Simulation summary

Formula; Space group; Theory; Result
Pd3Pt4Zn2; C2/m; r2SCAN; "palladium 4d density of states at the Fermi energy per eV per palladium atom 0.66; platinum 5d density of states at the Fermi energy per eV per platinum atom 1.07; zinc 3d density of states at the Fermi energy per eV per zinc atom 0.005"
La6NiAu2N; P21/c; r2SCAN; "lanthanum 5d density of states at the Fermi energy per eV per lanthanum atom 0.96; lanthanum 4f density of states at the Fermi energy per eV per lanthanum atom 0.083; nickel 3d density of states at the Fermi energy per eV per nickel atom 0.24; gold 5d density of states at the Fermi energy per eV per gold atom 0.061; nitrogen 2p density of states at the Fermi energy per eV per nitrogen atom 0.085"
LaPdGa3Ge; I4mm; r2SCAN; germanium 4p density of states at the Fermi energy per eV per germanium atom 0.30
Ca2Co17; R-3m; r2SCAN; "calcium 3d density of states at the Fermi energy per eV per calcium atom 0.26; cobalt 3d density of states at the Fermi energy per eV per cobalt atom 0.66"
Gd3Zn11; Immm; r2SCAN; "gadolinium 5d density of states at the Fermi energy per eV per gadolinium atom 1.00; gadolinium 4f density of states at the Fermi energy per eV per gadolinium atom 0.047; zinc 3d density of states at the Fermi energy per eV per zinc atom 0.009"
CaMnBi2; P4/nmm; r2SCAN+rVV10; "calcium 3d density of states at the Fermi energy per eV per calcium atom 0.31; manganese 3d density of states at the Fermi energy per eV per manganese atom 0.057; bismuth 6s density of states at the Fermi energy per eV per bismuth atom 0.007; bismuth 6p density of states at the Fermi energy per eV per bismuth atom 0.25"
La3Au2Sn4; C2/m; r2SCAN; "lanthanum 5d density of states at the Fermi energy per eV per lanthanum atom 0.98; lanthanum 4f density of states at the Fermi energy per eV per lanthanum atom 0.075; gold 5d density of states at the Fermi energy per eV per gold atom 0.085; tin 5s density of states at the Fermi energy per eV per tin atom 0.024; tin 5p density of states at the Fermi energy per eV per tin atom 0.22"
Zr3Al5; I4/mmm; r2SCAN; "zirconium 4d density of states at the Fermi energy per eV per zirconium atom 0.76; aluminum 3p density of states at the Fermi energy per eV per aluminum atom 0.16"
Y2Al2SnSi; Amm2; r2SCAN; "yttrium 4d density of states at the Fermi energy per eV per yttrium atom 0.38; aluminum 3p density of states at the Fermi energy per eV per aluminum atom 0.10; tin 5s density of states at the Fermi energy per eV per tin atom 0.015; tin 5p density of states at the Fermi energy per eV per tin atom 0.25; silicon 3p density of states at the Fermi energy per eV per silicon atom 0.21"
YMn10Fe2; C2221; r2SCAN; "yttrium 4d density of states at the Fermi energy per eV per yttrium atom 0.54; manganese 3d density of states at the Fermi energy per eV per manganese atom 0.40; iron 3d density of states at the Fermi energy per eV per iron atom 0.53"
La2Ni4Ge3As; P4mm; r2SCAN; "lanthanum 5d density of states at the Fermi energy per eV per lanthanum atom 0.70; lanthanum 4f density of states at the Fermi energy per eV per lanthanum atom 0.078; nickel 3d density of states at the Fermi energy per eV per nickel atom 0.77; germanium 4s density of states at the Fermi energy per eV per germanium atom 0.044; germanium 4p density of states at the Fermi energy per eV per germanium atom 0.38; arsenic 4s density of states at the Fermi energy per eV per arsenic atom 0.032"
Ca3La2Ir2; C2/m; r2SCAN; "calcium 3d density of states at the Fermi energy per eV per calcium atom 0.26; lanthanum 5d density of states at the Fermi energy per eV per lanthanum atom 0.51; lanthanum 4f density of states at the Fermi energy per eV per lanthanum atom 0.033; iridium 5d density of states at the Fermi energy per eV per iridium atom 0.12"